crystal, symmetry, theory, remark, B/G, longitudinal wave velocity [km/s], transverse sound velocity [km/s], average sound velocity [km/s], T_D [K], lower limit of lattice thermal conductivity [W/m-K]
Mo6MgTe6, C2/m, r²SCAN+rVV10, "metallic, and in good metals electrons carry most of the heat", 1.88, 3.05, 1.70, 1.90, 192, 0.42